* ordered MgInI0.5Br1.5Cl (Fmmm): TPSSh (remark: doubtful: the cell and its end members may not have kept one structure) energy of mixing ΔE_mix (reference states: MgInBr2Cl and MgInI2Cl, both in space group P4/mmm) 6.568 meV/atom